Experimentally, AlCl3 (C2/m) has a formation enthalpy of -704.2 kJ/mol, or -1.825 eV/atom (298.15 K). With DFT-LDA, we obtain for AlCl3 (R-3) (remark: doubtful: it includes the strain energy of another functional's geometry) a formation energy of -1.79 eV/atom. Calculations on a tetragonal ReCsO4(001) slab (I41/amd, #141) (7.3 Å thick film) with TPSS (remark: doubtful: it includes the strain energy of another functional's geometry) yield a surface energy of 0.08 J/m2.